* α-cristobalite SiO<sub>2</sub>(101) with a single-silanol surface concentration of 4.9 × 10¹⁴ cm⁻², reaction O-H* + SiMeCl3 → O-SiMeCl2* + HCl (first ligand exchange), 1.63 nm² supercell: HSE06-D3(BJ)//r2SCAN+rVV10 (remark: r2SCAN+rVV10 missed its lab check on barriers) activation energy from the adsorbed state 0.87 eV, transition-state energy relative to the separated reactants 0.28 eV, E<sub>a</sub>,rev (from adsorbed products) 1.28 eV, overall E<sub>a</sub> (max. rise from any state to a later state, incl. desorption) 0.87 eV
* bare platinum(111), reaction Mo(NtBu)2(NMe2)2 → C12H29MoN4* + H* (by C-H scission; Mo(NtBu)2(NMe2)2 = bis(tert-butylimido)bis(dimethylamido)molybdenum), 1.07 nm² supercell: r2SCAN+rVV10 (remark: this method missed its lab check on barriers; its electronic state is in doubt) activation barrier from the adsorbed state 0.70 eV, transition-state energy relative to the separated reactants -3.15 eV